First-principles data

When the reaction cyclo[C(CH2CH3)CH(O)CHCHCHCH]* → PhEt* + O* on Ru(10-15) (PhEt: ethylbenzene) is calculated with harmonic transition-state theory on r2SCAN+rVV10//rev-vdW-DF2 (remark: the same calculation in rev-vdW-DF2 missed its lab check on barriers), the log10 of the rate constant of the forward reaction in s⁻¹ at 200 °C is 10.9, the log10 of the rate constant of the forward reaction in s⁻¹ at 300 °C is 11.4, the log10 of the rate constant of the forward reaction in s⁻¹ at 400 °C is 11.8 and the log10(k_rev/s⁻¹) at 300 °C, per site at unit coverages is -3.4.
When the decomposition of surface-bound SiHN(CH₃)₂ to surface-bound SiN(CH₃)₂ and hydrogen adatom on Mo(110) is calculated with harmonic transition-state theory on RPBE//rev-vdW-DF2, the log10 of the rate constant of the forward reaction in s⁻¹ at 200 °C is 13.0, the log10 of the rate constant of the forward reaction in s⁻¹ at 300 °C is 13.0, the log10 of the rate constant of the forward reaction in s⁻¹ at 400 °C is 13.0 and the log10(k_rev/s⁻¹) at 300 °C, per site at unit coverages is 9.6.